Calculated properties

crystal; system; functional; remark; mean H-O ICOHP (added H bonded to 1 O) [eV]; mean H-O bond order ICOBI (added H bonded to 1 O)
initially bare bixbyite Y2O3(111), after adsorbing 6.2 HBr per nm²; 1.94 nm² cell; r2SCAN+rVV10; "a rebuilt layer, which a real surface needn't reach; from a provisional projection"; -9.08; 0.75